| Crystal | Symmetry | Case | Method | Result |
|---|---|---|---|---|
| MgAgInTe3 | Cm | - | evGW0@PBEsol | calculated minimum direct band gap 1.232 eV |
| FeCo9Pd2 | P3m1 | in the unit cell of FeCo9Ni2 | LDA | DOS within ~0.4 eV of EF 1.276 states/eV per atom; spin polarisation near the Fermi level -6.17 %; largest atomic spin magnetic moment 1.825 μB |